Simulation summary

| Compound | Case | Method | Remark | QTAIM charge of Ir [e] | Total spin magnetic moment [μ_B] |
|---|---|---|---|---|---|
| an extra Ir atom in amorphous SiO2 of ordinary density, built by bond switching | charge +2, mean over cells' lowest sites | r²SCAN | the glass is a bond-switching model | 1.09 | 1 |